Rb3NbSe3Te (Cmc2_1, No. 36)
functional: DFT-PBEsol
volume: 36 Å³/atom

Ba3Au2Zn2P4 (P-3m1, No. 164)
functional: DFT (r2SCAN)
lattice constant a: 4.322 Å
lattice constant c: 16.55 Å

Zn4S2SeTe (P3m1, No. 156), iodine incorporated on the tellurium sublattice (site 1 of 2), substituted fraction x = 1/8
functional: optPBE-vdW
remark: doubtful: it includes the strain energy of another functional's geometry
substitution energy: 0.5 eV

In2GaAlAs4 (Amm2)
functional: DFT (r2SCAN)
volume: 26 Å³/atom

CsCl-type ruthenium aluminide, copper incorporated on the aluminum sublattice, substituted fraction x = 1/16
functional: r2SCAN+SOC
density of states within about 0.4 eV of the Fermi level: 0.778 states/eV per atom

Mg3Au2Zn4 (C2/m, No. 12)
functional: DFT-PBEsol
remark: without LO-TO splitting
highest zone-center phonon frequency: 270 cm-1

RuCo4Si5 (P4/mmm, No. 123)
functional: DFT-PBEsol
volume: 11 Å³/atom

HfMnIrRh (F-43m)
functional: DFT-PBEsol
elastic constant C12: 188.1 GPa
elastic constant C44: 110.9 GPa
largest spin moment on one atom: 3.872 μB
Poisson's ratio (Hill average): 0.353
longitudinal speed of sound in a polycrystal: 4.586 km/s
transverse speed of sound in a polycrystal: 2.183 km/s